First-principles data

compound  case  functional  remark  result
C solute at the Cu(111)∥bcc-Ta(110) CSL interface  one solute atom per 0.78 nm², matched at 14:10 surface cells, rotated by 10.2°, Ta strained by 3.1% and -2.7%  PBEsol  not checked against measurements; an idealized interface, with no sites tried inside the Ta  segregation energy from an interstitial site in bulk Cu (negative if bound) (most stable site) -3.23 eV
B at the fcc Cu Σ9 (221)[1-10] symmetric tilt GB  substituting on the most open Cu site, one solute atom per 0.77 nm²  r2SCAN  this method missed its lab check  segregation energy from an interstitial site in bulk Cu (negative if bound) -0.55 eV
oxygen at the coincidence-lattice interface of copper (111) with the tantalum-terminated (0001) face of WC-type TaN  substituting on the most open Cu site, one solute atom per 0.66 nm², matched at 4:3 surface cells, rotated by 30°, TaN strained by -0.6% and -0.6%  r2SCAN  not checked against measurements; an idealized interface, with no sites tried inside the TaN; the solute relaxes over 1 Å off that site  segregation energy from an interstitial site in bulk Cu (negative if bound) -2.80 eV
H at the Cu(111)/3C-SiC(111) coincidence interface with Si-terminated SiC  one solute atom per 0.72 nm², matched at 13:9 surface cells, rotated by 13.9°, SiC strained by -1.4% and -1.4%  r2SCAN  not checked against measurements; an idealized interface, with no sites tried inside the SiC  segregation energy from an interstitial site in bulk Cu (negative if bound) (most stable site) -0.15 eV
O at the coincidence interface of Cu(111) with O-terminated α-Al2O3(0001)  one solute atom per 0.72 nm², matched at 13:4 surface cells, rotated by 13.9°, Al2O3 strained by -4.2% and -4.2%  r2SCAN  not checked against measurements; an idealized interface, with no sites tried inside the Al2O3; the host has moments that may be an artifact  segregation energy from an interstitial site in bulk Cu (negative if bound) (most stable site) -1.32 eV
N at the Cu(111)/h-BN interface (coherent, 2 BN layers)  substituting on the most open Cu site, one solute atom per 0.66 nm², matched at 1:1 surface cells, rotated by 0°, BN strained by 0.7% and 0.7%  r2SCAN+rVV10  not checked against measurements; an idealized interface, with no sites tried inside the BN  segregation energy from an interstitial site in bulk Cu (negative if bound) 0.11 eV
C at the coincidence boundary between Cu (111) and hexagonal wurtzite AlN (000-1) terminated by N  substituting for Cu 0.5 Å from the interface plane, one solute atom per 0.72 nm², matched at 13:9 surface cells, rotated by 13.9°, AlN strained by -2.2% and -2.2%  r2SCAN  not checked against measurements; an idealized interface, with no sites tried inside the AlN; the solute relaxes over 1 Å off that site  segregation energy from an interstitial site in bulk Cu (negative if bound) -0.28 eV
interfacial B in the Cu(111)/N-TiN(111) coincidence interface (N-terminated TiN)  one solute atom per 0.66 nm², matched at 4:3 surface cells, rotated by 30°, TiN strained by -2.4% and -2.4%  PBEsol  not checked against measurements; an idealized interface, with no sites tried inside the TiN  segregation energy from an interstitial site in bulk Cu (negative if bound) (most stable site) -1.76 eV
interfacial C in the Cu(111)/Si3N4(0001) coincidence interface (beta polymorph of Si3N4)  substituting for Cu 3.2 Å from the interface plane, one solute atom per 0.50 nm², matched at 9:1 surface cells, rotated by 0°, Si3N4 strained by -0.3% and -0.3%  r2SCAN  not checked against measurements; an idealized interface, with no sites tried inside the Si3N4; the solute relaxes over 1 Å off that site  segregation energy from an interstitial site in bulk Cu (negative if bound) 0.18 eV
C at the coincidence interface of Cu(111) with two sheets of graphene  one solute atom per 0.66 nm², matched at 12:13 surface cells, rotated by 16.1°, graphene strained by -1.5% and -1.5%  r2SCAN+rVV10  not checked against measurements; an idealized interface, with no sites tried inside the graphene  segregation energy from an interstitial site in bulk Cu (negative if bound) (most stable site) -0.25 eV
C segregated to the coincidence interface between Cu(111) and Ru(0001)  one solute atom per 0.72 nm², matched at 13:12 surface cells, rotated by 16.1°, Ru strained by -2.7% and -2.7%  r2SCAN  not checked against measurements; an idealized interface, with no sites tried inside the Ru  segregation energy from an interstitial site in bulk Cu (negative if bound) (most stable site) -2.00 eV
C at the Cu/SiO2 coincidence phase boundary, (111) plane of Cu against the O-terminated (0001) plane of α-quartz SiO2  one solute atom per 0.66 nm², matched at 4:1 surface cells, rotated by 0°, SiO2 strained by 2.8% and 2.8%  PBEsol  not checked against measurements; an idealized interface, with no sites tried inside the SiO2; a lower, rearranged form isn't counted  segregation energy from an interstitial site in bulk Cu (negative if bound) (most stable site) -0.56 eV
C segregated to the coincidence interface between Cu(111) and Ti(0001)  one solute atom per 0.66 nm², matched at 4:3 surface cells, rotated by 30°, Ti strained by -0.6% and -0.6%  RPBE  not checked against measurements; an idealized interface, with no sites tried inside the Ti; a lower, rearranged form isn't counted  segregation energy from an interstitial site in bulk Cu (negative if bound) (most stable site) -2.13 eV